cubic perovskite BaPaO3 by r2SCAN → shear modulus 56 GPa, Young's modulus 145 GPa
Ca2BeAs2 in Ibam, #72 by the study of doping limits (r²SCAN+rVV10, against HSE06's band edges) → p-type doping limit above the valence-band top -0.45 eV, n-type doping limit below the conduction-band bottom 0.37 eV
LaCuSnSb in P4/nmm by PBEsol → volume 24 Å³ per atom
ThNCl (thorium nitride chloride) in P4/nmm, #129, (001) slab by vdW-DF-cx → ionization potential 5.8 eV
eulytine (bismuth orthosilicate), neutral missing oxygen atom, O-rich regime by r2SCAN → defect formation energy 5.0 eV
Na3YBr6 (sodium yttrium bromide) in P-31c, #163 by r²SCAN+rVV10 → net moment 0.0 μB per atom
Ba3Lu2O5Se in P4/mmm by PBEsol → volume 19 Å³ per atom
Zr8N5 in P-4m2, #115 by r2SCAN → volume 15 Å³ per atom